Formula  Symmetry  Case  Theory  Remark  Result
In-Ga-Zn oxide (amorphous, 3:1:1 metal atomic ratio)  -  14 O atoms (those within 4 Å of the defect) at an O vacancy holding one H (charge -1; as H on metal; the missing O was bonded to 2 In and 2 Zn; nearest metals Zn at 1.7 Å, Zn at 1.9 Å, In at 2.4 Å, Zn at 2.5 Å and Ga at 3.2 Å)  DFT-r2SCAN  not checked against measurements; a learned potential made the glass; it may ionize in a larger cell; metals trap two of the electrons, and in HSE06 such forms are almost never as stable as charge +1; includes a lasting rearrangement of the glass; without the cell's charged background, about 0.2 eV higher per unit of positive charge  mean initial-state chemical shift in O 1s binding energy with respect to the same sites in the defect-free host 0.02 eV
antipolar o-ZrO2 (001) film (Pbca, freestanding, 6 cation layers thick)  -  clean film indexed on a 10.1 × 5.3 × 5.1 Å cell, 1 Ti_Zr per 53 Å² surface supercell, dopants in the outer cation layer  PBEsol on r²SCAN+rVV10 geometries  the same calculation in r2SCAN+rVV10 missed its lab check  segregation energy ΔE_seg with respect to the slab's middle layers (negative values favour segregation) -0.882 eV per Ti
orthorhombic ordered Mg0.5Zn0.5O  #26  Br substitutional on O, ordered alloy, Wyckoff position 2a, neighbors: 2 Mg + 2 Zn, mean distance 1.98 Å  DFT-HSE06  -  Br–Zn nearest-neighbour bond length for charge +1 2.45 angstrom; displacement of Br from the lattice site in charge state +1 0.14 angstrom
gaseous WS2  -  name: tungsten disulfide  binary-encounter-Bethe (BEB) theory on G0W0 levels//ωB97X-D3(BJ)  not checked against measurements; a ground state's spin is unsure  electron-impact ionization rate constant (Maxwellian EEDF, T_e = 2 eV) 8.3e-16 m³/s; electron-impact ionization rate constant (Maxwellian EEDF, T_e = 3 eV) 5.6e-15 m³/s; electron-impact ionization rate constant (Maxwellian EEDF, T_e = 5 eV) 3e-14 m³/s; electron-impact ionization rate constant (Maxwellian EEDF, T_e = 10 eV) 1.3e-13 m³/s
W(CO)6 over fluorinated c-In2O3(111) (bixbyite, 3.4 F_br per nm²)  -  adsorbed without dissociation, 0.56/nm²  rev-vdW-DF2//r²SCAN+rVV10  not checked against measurements  adsorption energy E_ads (negative = exothermic) -0.47 eV
wurtzite GaN  P63mc  Sc on Ga's site next to Si on Ga's site, charge +1  DFT-r2SCAN  -  Bader partial charge q on one nitrogen atom lying 1.1 Å from the defect center -1.92 e; q_Bader(N) averaged over 2 atoms 2.4 Å from the defect center -1.85 e; q_Bader(N) averaged over 2 atoms 2.6 Å from the defect center -1.66 e; Bader partial charge q on one gallium atom lying 2.7 Å from the defect center 1.61 e; q_Bader(Ga) averaged over 3 atoms 2.8 Å from the defect center 1.61 e; Bader partial charge q on one nitrogen atom lying 3.2 Å from the defect center -1.86 e
hexagonal niobium nitride (NbN)  #187  Rh substitutional on N, chemical potentials bounded by the elemental phases or spontaneous vacancy formation, competing compounds not considered  optB86b-vdW on r²SCAN geometries  not checked against measurements  dissolution energy of Rh from bulk Rh (Nb-rich) 6.10 eV; dissolution energy of Rh from bulk Rh (N-rich) 8.77 eV
aqueous oxidation of the Si-Si bond of SiH2-SiH2 in the ring SiH2(SiH2)4 (a cluster model of amorphous silicon) by H2O2  -  multistep oxidation in 1 M etchant with 3 extra explicit solvent waters  ωB97M-V/SMD//B3LYP-D4  this method missed its lab check; the change with temperature is unreliable  Gibbs free energy barrier at 80 °C (largest rise from the reactants or any preceding minimum) 142.5 kJ/mol; decadic logarithm of the Eyring–Polanyi rate per bond in s⁻¹ at 80 °C with etchant at 1 mol dm⁻³ -8.2
AlN(0001) with 75% OH and 25% H2O on the top-layer Al sites  -  Cl atom (bonded to B; accepting 2 H bonds from O; one of 3 alike) of intact adsorbed BCl3, coverage 1.00 × 10¹⁴ cm⁻²  HSE06 ΔSCF on r²SCAN+rVV10 geometries  its lab check passed, but had no case like this; the slab has an unscreened polarization field; the surface is metastable, as it has a lower form; the slab's own field lowers the top's lines by roughly 0.55 eV against the substrate's; a bond of the surface opens  E_B(Cl 2p3/2) (adsorbate-free surface E_vac = 0, calibrated to one experimental line) 203.83 eV
(010)-oriented monoclinic HfO2 between two (001)-oriented TiN electrodes with O added at an areal density of 7.5 nm⁻²  -  H on O's site (2.0 Å into the monoclinic HfO2(010) from the electrode's outer plane; nearest its centre are H at 0.0 Å, O at 1.0 Å and O at 1.5 Å) in a stack  PBEsol on r²SCAN geometries  atoms' shifts narrowly missed their lab check; one small model of the interface; includes a wider rearrangement of the stack; atoms move off their sites  defect-induced O 1s core-level binding-energy shift without final-state effects, for an individual atom 2.8 Å from the defect centre -0.07 eV; defect-induced Hf 4f core-level binding-energy shift without final-state effects, for an individual atom 2.9 Å from the defect centre 0.05 eV; defect-induced Hf 4f core-level binding-energy shift without final-state effects, for an individual atom 3.0 Å from the defect centre 0.24 eV; defect-induced N 1s core-level binding-energy shift without final-state effects, for an individual atom 3.0 Å from the defect centre 0.22 eV; defect-induced Hf 4f core-level binding-energy shift without final-state effects, for an individual atom 3.1 Å from the defect centre -0.12 eV; defect-induced O 1s core-level binding-energy shift without final-state effects, for an individual atom 3.1 Å from the defect centre -0.01 eV
amorphous In-Ga mixed oxide with a molar In-to-Ga ratio of 1:5  -  O atom (neighbours Ga at 1.83 Å (which has 5 O), Ga at 2.00 Å (5 O), In at 2.08 Å (6 O); 2.41 Å from the defect) at interstitial H (charge -1; as H on metal; nearest metals Ga at 1.5 Å, Ga at 2.7 Å, Ga at 2.8 Å, Ga at 2.9 Å and Ga at 3.1 Å)  LAK on r²SCAN geometries  such values missed their lab check; a learned potential made the glass; usually not the lowest form at this charge  C_Q (e²qQ/h) of ¹⁷O 5.96 MHz; asymmetry parameter of the nuclear quadrupole interaction 0.27
the reaction Ir(C2H4)2(acac)* → Ir(CH3C(O)CC(CH3)O)(C2H4)2* + H* on Ir(211) precovered with 2.2 Si per nm²  -  1.82 nm² cell, acac: acetylacetonate  harmonic transition-state theory on r²SCAN+rVV10//rev-vdW-DF2  the same calculation in rev-vdW-DF2 missed its lab check on clean surfaces' barriers; may be too fast, as any rise to the separated fragments isn't counted  base-10 logarithm of the reactive sticking coefficient at 300 °C 0.0